Computed values

RPBE run on diffusion of the pair of substitutional S and a vacancy on Al sites along the Σ5 (310)[001] symmetric tilt grain boundary in L12 Al3Sc (remark: not checked against measurements) finished: segregation energy relative to the same defect in bulk Al₃Sc (negative = favourable) = -2.18 eV
r²SCAN run on diffusion of the Sc vacancy along the coincidence interface of Al3Sc(111) with Ta-terminated WC-type TaN(0001), matched at 1:4 surface cells, rotated by 0°, TaN strained by -1.6% and -1.6% (remark: this method missed its lab check; an idealized interface) finished: segregation energy relative to the same defect in bulk Al₃Sc (negative = favourable) = 0.24 eV